r2SCAN predicts that cadmium interstitial in hydrogenated SiCN glass, 39 at.% hydrogen (charge +1, mean over cells' lowest sites) (remark: the glass is a bond-switching model) has a q_Bader(Cd) of 0.64 e and a total spin magnetic moment of 1 μB.